Computed values

* Y-substituted perovskite BaZrO3 (1 Y_Zr + 1 H_i per 8 f.u.), minimum-energy configuration among those examined, symmetry P1, at zero applied stress: r²SCAN+rVV10 (remark: not checked against measurements) average Ba bond length 2.937 Å, shortest bond distance involving barium 2.687 Å, effective number of nearest neighbors around Ba 11.0, maximum displacement of barium atoms from their ideal sites 0.12 Å, average Zr bond length 2.106 Å, shortest bond distance involving zirconium 1.962 Å
* ZrO2:Ba (6.25 cat%) in the monoclinic P21/c phase with compensating V_O on 3.12% of sites, epitaxially strained to the (111) plane of the polar phase at +2% biaxial strain, in its own lowest-energy orientation, single Zr30Ba2O62 SQS: r²SCAN+rVV10 average bond length of Ba 2.605 Å